Q: What does RPBE ΔSCF on r2SCAN+rVV10 geometries give for a surface Ru atom (bonded to 9 Ru, and to Si of the adsorbate; 1.2 Å below the adsorbate-free surface's top heavy atom) beside intact adsorbed SiCl2 on Ru(0001) surface with a 1/4 ML p(2×2) oxygen adlayer in hcp hollow sites (coverage 0.99 per nm²) (remark: its lab check passed, but had no case like this; a bond of the surface opens)?
A: The Ru 3d5/2 binding energy (referenced to the Fermi level, calibrated to one measured line) is 279.73 eV and the Ru 3d5/2 relative binding energy (substrate line set to zero) is -0.27 eV.